tetragonal La2O6TiZn (I4/m, #87); r2SCAN; ρ 6.62 g/cm^3; ΔE vs. competing phases 19 meV/atom; cohesive energy 6.36 eV/atom
monoclinic CoNa2O3 (C2/m, #12); r2SCAN+U; ρ 4.21 g/cm^3; ΔE vs. competing phases 42 meV/atom
tetragonal Bi4La4SrTe (I4/mmm, #139); r2SCAN; ρ 7.19 g/cm^3; ΔE vs. competing phases 16 meV/atom; cohesive energy 4.33 eV/atom; total density of states (TDOS) at EF 0.025 per eV per atom
monoclinic CsF6InRb2 (Pc, #7); r2SCAN; ρ 4.30 g/cm^3; cohesive energy 3.97 eV/atom
cubic MoNb2Os (Fm-3m, #225); r2SCAN; ρ 12.03 g/cm^3; ΔE vs. competing phases -82 meV/atom; cohesive energy 6.97 eV/atom; total density of states (TDOS) at EF 0.327 per eV per atom
H2SiO (P-4); r2SCAN+D4; ρ 1.46 g/cm^3; ΔE vs. competing phases 69 meV/atom
monoclinic AgCoF6K2 (C2/m, #12); r2SCAN+U; ρ 3.97 g/cm^3
monoclinic Ca3Mn6NiO16 (Cm, #8); r2SCAN; ρ 4.34 g/cm^3; ΔE vs. competing phases 34 meV/atom; cohesive energy 5.22 eV/atom
rhombohedral ILuS (R-3m, #166); PBE; ρ 5.57 g/cm^3; ΔE vs. competing phases 68 meV/atom; cohesive energy 4.54 eV/atom [experiment: ILuS (hexagonal): density = 5.7 g/cm³ (X-ray density)]
hexagonal GeOsZr (P-62m, #189); r2SCAN; ρ 11.80 g/cm^3; ΔE vs. competing phases 21 meV/atom; cohesive energy 6.58 eV/atom; total density of states (TDOS) at EF 0.44 per eV per atom
ThSbAs (P4/nmm); PBE; ρ 8.89 g/cm^3; ΔE vs. competing phases -14 meV/atom; cohesive energy 4.97 eV/atom; total density of states (TDOS) at EF 0.36 per eV per atom
tetragonal P2SrZn2 (I4/mmm, #139); r2SCAN; ρ 4.65 g/cm^3; ΔE vs. competing phases 86 meV/atom; cohesive energy 3.05 eV/atom